DFT results

N12 run on NiCuMn₂Ca₂As₄ in I2₁2₁2₁ finished: total magnetic moment per atom = 0.65 μB per atom
r2SCAN meta-GGA run on iridium indium bismuth oxide (IrIn₂BiO₈) in Cmmm, neutral oxygen self-interstitial (Oᵢ), 24-atom cell (remark: not the ground state) finished: maximum host-atom displacement Δr_max = 0.683 Å
HSE06 hybrid DFT run on magnesium bismuth telluride (Mg₇BiTe₈) in P4̄m2, far pair finished: calculated largest eigenvalue gap in the neighborhood of the Fermi level = 1.313 eV, total magnetic moment per cell = 2 μB, largest atomic spin magnetic moment = 0.245 μB
DFT (PBEsol) run on Fe-Co-Ni-Pd compound Fe₄Co₆Ni₅Pd in P1 finished: mean separation ⟨d⟩ between palladium and its 12 closest neighbors = 2.512 Å
MACE-MPA-0 (machine-learned potential) run on K4Ta3BiO12 in Im-3m finished: volume per atom = 13.6 Å³ per atom
optB86b-vdW run on Ca-Pt-Al compound Ca₂PtAl₃ in R3̄m, neutral interstitial carbon (Cᵢ), 24-atom cell finished: density of states N(E) averaged over approximately EF ± 0.4 eV = 0.451 states/eV per atom
PET-OMat-S (machine-learned potential) run on rubidium nickel chloride (Rb₂NiCl₅) in I4mm finished: volume per atom = 30.9 Å³ per atom
DFT (PBEsol) run on delafossite YCuO2 in R-3m, Mo substituting for Cu, 1 in 13 finished: calculated HOMO-LUMO energy gap ΔEHL = 0.293 eV
r2SCAN meta-GGA run on Ni₂NdB₂C in I4/mmm, neutral neodymium monovacancy (VNd), 30-atom cell, from the pure elements (remark: doubtful: it includes the strain energy of another functional's geometry) finished: E_form = 3.97 eV
r2SCAN meta-GGA run on Mg6PtAg2 in P-3m1, (10-10) surface, 4.1 Å film (remark: doubtful) finished: workfunction = 3.41 eV
GAM run on ordered In₀.₂₅Ga₀.₇₅As in P3m1, neutral indium monovacancy (VIn), 32-atom cell, from the pure elements (remark: doubtful: it includes the strain energy of another functional's geometry) finished: E_form = 1.38 eV
HSE06 hybrid DFT run on Y-Au-Al compound YAu₈Al₄ in C2/m finished: density of states N(E) averaged over approximately EF ± 0.4 eV = 0.287 states/eV per atom
SG4 run on Ti₆GeSi₂ in P6̄2m, (101̄0)-oriented surface, 17.8 Å film finished: calculated energy band gap = 0.00 eV
HSE06 hybrid DFT run on Y-Sc compound YSc₄ in I4/mmm, (110)-oriented surface, 7.0 Å film finished: workfunction = 2.76 eV
DFT (PBEsol) run on Ta-Nb-W-Mo compound TaNb₂W₄Mo in Pmmm, neutral tungsten antisite on the niobium site (WNb), 32-atom cell finished: density of states N(E) averaged over approximately EF ± 0.4 eV = 0.496 states/eV per atom
r2SCAN+D3(BJ) run on yttrium zinc silicide (Y₃Zn₂Si₄) in C2/m finished: formation enthalpy = -0.77 eV atom⁻¹